First-principles data

Within B2GP-PLYP-D3(BJ)//ωB97X-D3(BJ), the gas-phase dissociative ionization e⁻ + IrCp(C4H6) → IrCp⁺ + 1,3-C4H6 + 2 e⁻ (ligand: butadiene) (remark: not checked against measurements) is found to have a thermodynamic threshold (T = 0 K) of 11.37 eV.
the gas-phase dissociative electron attachment e⁻ + SnCl4(NMe3) → SnCl4⁻ + NMe3 was studied in PBE0-D3(BJ)//ωB97X-D3(BJ) (remark: not checked against measurements), where its thermodynamic threshold (T = 0 K) equals -1.72 eV.
Within r2SCAN-D4//ωB97X-D3(BJ), the OH⁻ + MnO(OH) fragmentation channel in DEA to gaseous MnO(OH)2 (remark: not checked against measurements) is found to have a thermodynamic threshold (T = 0 K) of 2.18 eV.
the electron-induced heterolytic cleavage HOBr → OH⁺ + Br⁻ in the gas phase was studied in ωB97M-V//ωB97X-D3(BJ) (remark: not checked against measurements), where its thermodynamic threshold (T = 0 K) equals 11.77 eV.
the gas-phase dissociative ionization e⁻ + ScCl3(NCMe) → ScCl2(NCMe) + Cl⁺ + 2 e⁻ (NCMe: acetonitrile) was studied in B2GP-PLYP-D3(BJ)//ωB97X-D3(BJ) (remark: not checked against measurements), where its thermodynamic threshold (T = 0 K) equals 18.00 eV.
Within PBE0-D3(BJ)//ωB97X-D3(BJ), the gas-phase dissociative ionization e⁻ + BCl(NEtMe) → BCl⁺ + NEtMe + 2 e⁻ (remark: not checked against measurements) is found to have a thermodynamic threshold (T = 0 K) of 13.56 eV.
Within PBE0-D3(BJ)//ωB97X-D3(BJ), the gas-phase dissociative electron attachment e⁻ + Ru(OMe)3 → Ru(OMe)2 + OCH3⁻ (remark: not checked against measurements) is found to have a thermodynamic threshold (T = 0 K) of 1.28 eV.
Within r2SCAN-D4//ωB97X-D3(BJ), the gas-phase ion-pair formation e⁻ + SiMe2F → SiMe2⁺ + F⁻ + e⁻ (remark: not checked against measurements) is found to have a thermodynamic threshold (T = 0 K) of 9.97 eV.
Within r2SCAN-D4//ωB97X-D3(BJ), the gas-phase EI fragmentation pathway PdOCl + e⁻ → PdO + Cl⁺ + 2e⁻ (remark: not checked against measurements) is found to have a thermodynamic threshold (T = 0 K) of 16.54 eV.
the gas-phase ion-pair formation e⁻ + SiFBr2I → SiFBrI⁺ + Br⁻ + e⁻ was studied in r2SCAN-D4//ωB97X-D3(BJ) (remark: not checked against measurements), where its thermodynamic threshold (T = 0 K) equals 8.28 eV.
Within PBE0-D3(BJ)//ωB97X-D3(BJ), the reaction Co(OH)(g) + e⁻ → Co⁻(g) + OH(g) (remark: not checked against measurements) is found to have a thermodynamic threshold (T = 0 K) of 2.58 eV.
Within CCSD(T)//ωB97X-D3(BJ), the gas-phase dissociative ionization e⁻ + CF2Cl → CF2⁺ + Cl + 2 e⁻ (remark: not checked against measurements) is found to have a thermodynamic threshold (T = 0 K) of 13.39 eV.
the gas-phase dissociative electron attachment e⁻ + CF2CFCF2 → CF2=C=CF2 + F⁻ (parent molecule: pentafluoroallyl radical) was studied in B2GP-PLYP-D3(BJ)//ωB97X-D3(BJ) (remark: not checked against measurements), where its thermodynamic threshold (T = 0 K) equals -0.75 eV.
the gas-phase dissociative ionization e⁻ + InCl2(OMe) → InCl2 + OCH3⁺ (rearranged) + 2 e⁻ was studied in CCSD(T)//ωB97X-D3(BJ) (remark: not checked against measurements), where its thermodynamic threshold (T = 0 K) equals 10.13 eV.
the gas-phase dissociative electron attachment e⁻ + RuMe2 → RuMe + CH3⁻ was studied in CCSD(T)//ωB97X-D3(BJ) (remark: not checked against measurements), where its thermodynamic threshold (T = 0 K) equals 2.27 eV.
the gas-phase DEA reaction Si2H3 + e⁻ → SiH2Si⁻ + H (parent molecule: disilenyl radical) was studied in PBE0-D3(BJ)//ωB97X-D3(BJ) (remark: not checked against measurements), where its thermodynamic threshold (T = 0 K) equals 0.90 eV.
the gas-phase dissociative ionization e⁻ + SbMe2(NCO) → SbMe2 + NCO⁺ + 2 e⁻ was studied in r2SCAN-D4//ωB97X-D3(BJ) (remark: not checked against measurements), where its thermodynamic threshold (T = 0 K) equals 15.13 eV.
the electron-induced heterolytic cleavage AlH2(OSiH3) → AlH(OSiH3)⁺ + H⁻ in the gas phase was studied in CCSD(T)//ωB97X-D3(BJ) (remark: not checked against measurements), where its thermodynamic threshold (T = 0 K) equals 9.84 eV.
the gas-phase DEA reaction NO3 + e⁻ → NO2⁻ + O (parent molecule: the neutral radical of the nitrato ligand) was studied in B2GP-PLYP-D3(BJ)//ωB97X-D3(BJ) (remark: not checked against measurements), where its thermodynamic threshold (T = 0 K) equals -0.25 eV.
the gas-phase DEA reaction SiFClBrI + e⁻ → SiFClI + Br⁻ was studied in B2GP-PLYP-D3(BJ)//ωB97X-D3(BJ) (remark: not checked against measurements), where its thermodynamic threshold (T = 0 K) equals 0.62 eV.
Within B2GP-PLYP-D3(BJ)//ωB97X-D3(BJ), the gas-phase dissociative ionization e⁻ + Zn(CH2Ph)Cl → Zn(CH2Ph) + Cl⁺ + 2 e⁻ (remark: not checked against measurements) is found to have a thermodynamic threshold (T = 0 K) of 17.38 eV.
Within ωB97M-V//ωB97X-D3(BJ), the gas-phase dissociative ionization e⁻ + Zr(O)H2 → ZrH2⁺ + O + 2 e⁻ (remark: not checked against measurements) is found to have a thermodynamic threshold (T = 0 K) of 14.72 eV.
Within r2SCAN-D4//ωB97X-D3(BJ), dissociative ionization of gaseous HfCl2(NH3) by electron impact to give HfCl2 + NH3⁺ + 2 e⁻ (remark: not checked against measurements) is found to have a thermodynamic threshold (T = 0 K) of 10.87 eV.
the gas-phase dissociative ionization e⁻ + MoOCl(NEtMe) → MoO(NEtMe)⁺ + Cl + 2 e⁻ was studied in r2SCAN-D4//ωB97X-D3(BJ) (remark: not checked against measurements; a ground state's spin is unsure), where its thermodynamic threshold (T = 0 K) equals 11.66 eV.
Within ωB97M-V//ωB97X-D3(BJ), electron-attachment-induced NH2 loss from gas-phase ZrCl(NH2) giving ZrCl⁻ (remark: not checked against measurements; a ground state's spin is unsure) is found to have a thermodynamic threshold (T = 0 K) of 3.33 eV.
e + GeO(OH) → OH + GeO+ + 2e (dissociative ionization, gas phase) was studied in B2GP-PLYP-D3(BJ)//ωB97X-D3(BJ) (remark: not checked against measurements), where its thermodynamic threshold (T = 0 K) equals 12.37 eV.
Within r2SCAN-D4//ωB97X-D3(BJ), the gas-phase DEA reaction CoF2(NH2) + e⁻ → CoF(NH2) + F⁻ (remark: not checked against measurements; an electronic state is unsure) is found to have a thermodynamic threshold (T = 0 K) of 0.59 eV.
Within B2GP-PLYP-D3(BJ)//ωB97X-D3(BJ), the gas-phase dissociative electron attachment e⁻ + HfF3(NH2) → HfF3 + NH2⁻ (remark: not checked against measurements) is found to have a thermodynamic threshold (T = 0 K) of 3.99 eV.
the gas-phase ion-pair formation e⁻ + PH(OMe) → P(OMe)⁺ + H⁻ + e⁻ was studied in CCSD(T)//ωB97X-D3(BJ) (remark: not checked against measurements), where its thermodynamic threshold (T = 0 K) equals 10.31 eV.
Within ωB97M-V//ωB97X-D3(BJ), the gas-phase DEA reaction NH3 + e⁻ → NH2 + H⁻ (remark: not checked against measurements) is found to have a thermodynamic threshold (T = 0 K) of 3.78 eV.
the gas-phase EI fragmentation pathway SnF2Cl + e⁻ → SnF2 + Cl⁺ + 2e⁻ was studied in PBE0-D3(BJ)//ωB97X-D3(BJ) (remark: not checked against measurements), where its thermodynamic threshold (T = 0 K) equals 14.62 eV.
the gas-phase ion-pair formation e⁻ + ZrCp(OH)2 → ZrCp(OH)⁺ + OH⁻ + e⁻ was studied in ωB97M-V//ωB97X-D3(BJ) (remark: not checked against measurements), where its thermodynamic threshold (T = 0 K) equals 9.44 eV.